Al2As3Ga3PSb (space group C2)
functional: hybrid DFT (HSE06)
formation energy referenced to the Imm2 phases of Ga3Al2P4Sb and Ga3Al2As4Sb: 3.449 meV per atom

Al2AsGa3P3Sb (space group C2)
functional: hybrid DFT (HSE06)
formation energy referenced to the Imm2 phases of Ga3Al2P4Sb and Ga3Al2As4Sb: 2.737 meV per atom